First-principles data

With MACE-MPA-0 (machine-learned potential), we obtain for ScYN2 [P4/mmm] a polycrystalline shear modulus in the Voigt-Reuss-Hill approximation of 142.6 GPa, a polycrystalline Young's modulus (Hill) of 339.8 GPa, an elastic modulus C11 of 374.9 GPa, an elastic modulus C12 of 79.06 GPa, an elastic modulus C13 of 94.12 GPa and an elastic modulus C33 of 368.5 GPa.
Calculations on wurtzite AlP with DFT-PBEsol yield a static k value of 10.6. Measurements on AlP (zincblende, F-43m) find a static permittivity of 9.9.
With DFT-PBEsol, we obtain for HfTi [C2] a volume per atom of 19.1 A^3/atom.
With PBE+D3(BJ), we obtain for ScTaSb2Cl2 [P2/m] (at 4 GPa) a length of lattice vector a of 6.307 Å, a b-axis lattice constant of 3.087 Å, a c-axis lattice parameter of 6.552 Å, a D_calc of 7.056 g/cm^3 and an average nearest-neighbor distance ⟨d_NN⟩ of 2.610 Å.
With revTPSS, we obtain for In2GaAlSb4 [Cm] (remark: doubtful: it includes the strain energy of another functional's geometry) a heat of formation of -0.04 eV/atom.
With GW (G₀W₀@PBE), we obtain for SnPb3O4 [I4mm] (+2.4% biaxial strain in the (001) plane, other dimensions held) a theoretical direct gap E_g,dir of 2.217 eV.
Calculations on GaNbC2 [P63mc] with PET-OMAD-S (machine-learned potential) yield a heat of formation of 0.37 eV/atom.
With r2SCAN+D4, we obtain for AuSbPBr [P3m1] (at 0.5 GPa) a D(E) averaged from about 0.2 eV below to about 0.2 eV above E_F of 0.346 states/eV per atom.
Calculations on As4SeO [Pc] (at 4 GPa) with rev-vdW-DF2 yield a distance from O to its farthest first-shell neighbor of 1.735 Å and a relative change in volume ΔV/V_0 of -8.199 %.
Calculations on CdMnTe2 [Cmmm] ((100) biaxial strain, ε_∥ = +2%, ε_⊥ = 0) with DFT-PBE yield a maximum local spin moment of 4.100 μB, a total energy per atom referenced to zero strain of 7.158 meV atom⁻¹ and an average in-plane normal stress (+ tensile, − compressive) of 2.138 GPa.
With DFT-r2SCAN, we obtain for InSc4N5 [I4/m] a static k value of 40.8.
With PBE+D3(BJ), we obtain for PtS2 [P-3m1] ((0001) biaxial strain, ε_∥ = +2%, ε_⊥ = 0) a theoretical band gap E_g of 0.00 eV. When unstrained PtS2 (P-3m1) is measured, the band gap is 0.95 eV (layer-type structure).
With SevenNet-0 (machine-learned potential), we obtain for RuFeAl2 [P4/mmm] an elastic modulus C44 of 97.80 GPa, a Poisson's ratio (Voigt–Reuss–Hill average) of 0.292, a longitudinal sound speed in the polycrystalline material of 5.909 km s⁻¹, a transverse sound velocity v_t of the polycrystalline aggregate of 3.204 km s⁻¹ and a Debye temperature from elastic constants of 454.5 K.
With DFT-PBE, we obtain for In3GaSbAs3 [Pm] ((001) in-plane biaxial strain of -2.25%) a total energy per atom referenced to zero strain of 8.989 meV atom⁻¹ and an average in-plane normal stress (+ tensile, − compressive) of -2.177 GPa.
Calculations on K2PbCuCl6 [Fm-3m] (at 0.5 GPa) with MACE-MPA-0 (machine-learned potential) yield a volume per atom of 28.3 A^3/atom.
With DFT-PBEsol, we obtain for NaInGeF6 [F-43m] (remark: without LO-TO splitting) a highest optical phonon frequency at Γ of 589 cm-1.
Calculations on Li2AuSn [F-43m] (at 5 GPa) with DFT-r2SCAN (remark: doubtful) yield a lowest optical phonon frequency at Γ (imaginary shown as negative) of 131.9 cm-1.
With DFT-HSE06, we obtain for Lu2Ge2O5 [P-3m1] a theoretical direct gap E_g,dir of 1.639 eV.
Calculations on HfWO5 [Pmn21] with PET-OMat-S (machine-learned potential) yield a volume per atom of 14.6 A^3/atom.
With HSE06@PBE, we obtain for InGaAlN3 [P3m1] (under uniaxial strain of +3.6% in the [11-20] direction) a theoretical band gap E_g of 1.78 eV.
With DFT-r2SCAN, we obtain for layered perovskite K2MnF4 (under uniaxial strain of -1.5% in the [110] direction) a maximum local spin moment of 4.469 μB. Experiment gives unstrained K2MnF4 (K2NiF4 type, I4/mmm) an ordered moment of 4.54 μB (single crystal, for Mn, 4.2 K, neutron scattering).
Calculations on MgZnO2 [Pmma] with PBE+D3(BJ) yield a length of lattice vector a of 4.317 Å, a b-axis lattice constant of 3.489 Å, a c-axis lattice parameter of 6.006 Å, a D_calc of 4.467 g/cm^3, an average nearest-neighbor distance ⟨d_NN⟩ of 2.001 Å and a shortest bond length from O to its first coordination sphere of 1.992 Å.
With DFT (LDA), we obtain for Pd3Ni4 [R3m] (AFM stacking of FM (11-20) layers) a total magnetic moment per atom of 0.00 μB/atom.
Calculations on Ga3AlSb2As2 [Cm] with DFT-PBEsol yield a D_calc of 5.100 g/cm^3, an average nearest-neighbor distance ⟨d_NN⟩ of 2.504 Å, a length of lattice vector a of 13.84 Å, a b-axis lattice constant of 4.169 Å, a c-axis lattice parameter of 7.214 Å and an interaxial angle β in the conventional cell of 100.0 deg.